Calculations on an In-on-Au substitution (In_Au) (8-fold site) in Zr-Nb-Au compound Zr₄NbAu₃ (P4/mmm, no. 123) (1 in 12) with LDA yield a near-Fermi-level density of states (DOS, window half-width ≈ 0.4 eV) of 1.093 states/eV per atom. With r²SCAN-L, we obtain for the Zr-V-Ag compound Zr₃V₂Ag (P4/mmm, no. 123) a near-Fermi-level density of states (DOS, window half-width ≈ 0.4 eV) of 1.391 states/eV per atom. With HSE06, we obtain for Hf₂NiAsP (P6₃/mmc, no. 194) a near-Fermi-level density of states (DOS, window half-width ≈ 0.4 eV) of 0.175 states/eV per atom. With PBEsol, we obtain for Cl substituting for B in La3Pt9ZnB2 (P-3m1) (1 in 4) a near-Fermi-level density of states (DOS, window half-width ≈ 0.4 eV) of 0.270 states/eV per atom. Calculations on Mn substituting for Cu in LaNi3Cu2 (P6/mmm) (1 in 12) with HSE06 yield a near-Fermi-level density of states (DOS, window half-width ≈ 0.4 eV) of 0.357 states/eV per atom, a DOS spin polarization near EF of -12.41 %, a total spin moment per cell of 7.896 Bohr magnetons and a maximum spin magnetic moment on a single atom of 4.007 Bohr magnetons. With PBEsol, we obtain for a Pd-on-Ni substitution (Pd_Ni) (next to 8 Al, 4 Ir, 1 Ni and 1 Pt) in Ir-Pt-Ni-Al compound IrPtNi₂Al₄ (Cm, no. 8) (1 in 8) a near-Fermi-level density of states (DOS, window half-width ≈ 0.4 eV) of 0.428 states/eV per atom. With r2SCAN, we obtain for the Ta-Nb compound Ta₅Nb₄ (Fmmm, no. 69) a near-Fermi-level density of states (DOS, window half-width ≈ 0.4 eV) of 1.291 states/eV per atom. Calculations on Ni₆Sb (nickel antimonide) (P4/mmm, no. 123) with LDA yield a near-Fermi-level density of states (DOS, window half-width ≈ 0.4 eV) of 1.477 states/eV per atom, a DOS spin polarization near EF of -22.91 % and a maximum spin magnetic moment on a single atom of 0.456 Bohr magnetons. With PBEsol, we obtain for a Si-on-Ge substitution (Si_Ge) in Hf₃Ru₄Ge (hafnium ruthenium germanide) (Pmmm, no. 47) (1 in 4) a near-Fermi-level density of states (DOS, window half-width ≈ 0.4 eV) of 0.279 states/eV per atom. With HSE06, we obtain for a neutral Ti vacancy (next to 1 C and 5 N) in Ti5VC3N3 (Pm) (24-atom cell) a near-Fermi-level density of states (DOS, window half-width ≈ 0.4 eV) of 0.197 states/eV per atom. Calculations on the Ta-Sn-Au compound Ta₆SnAu (Pm3̄, no. 200) with r2SCAN yield a near-Fermi-level density of states (DOS, window half-width ≈ 0.4 eV) of 1.141 states/eV per atom and a mixing energy relative to Ta₃Sn and Ta₃Au in the Pm3̄n structure of 35.02 meV atom⁻¹. With r²SCAN+rVV10, we obtain for a Pt-on-Fe substitution (Pt_Fe) (next to 8 Fe) in Fe-Al compound Fe₅Al (C2/m, no. 12) (1 in 20) a near-Fermi-level density of states (DOS, window half-width ≈ 0.4 eV) of 0.565 states/eV per atom, a DOS spin polarization near EF of -39.96 %, a total spin moment per cell of 49.99 Bohr magnetons and a maximum spin magnetic moment on a single atom of 2.863 Bohr magnetons. Calculations on the Ti-Mo-Ru-Co compound Ti₃MoRuCo (P4mm, no. 99) with HSEsol yield a near-Fermi-level density of states (DOS, window half-width ≈ 0.4 eV) of 0.547 states/eV per atom. With HISS, we obtain for an In-on-Sn substitution (In_Sn) in Ti-Nb-Sn compound Ti₂NbSn (Fm3̄m, no. 225) (1 in 8) a near-Fermi-level density of states (DOS, window half-width ≈ 0.4 eV) of 0.595 states/eV per atom. Calculations on InGa₂AsSb₂ (P3m1, no. 156) with LDA yield a near-Fermi-level density of states (DOS, window half-width ≈ 0.4 eV) of 0.103 states/eV per atom. Calculations on a Ti-on-Sc substitution (Ti_Sc) (site 3 of 3) in Sc-Pt-Sn compound Sc₅Pt₄Sn (P4/mmm, no. 123) (1 in 20) with r2SCAN yield a near-Fermi-level density of states (DOS, window half-width ≈ 0.4 eV) of 0.655 states/eV per atom.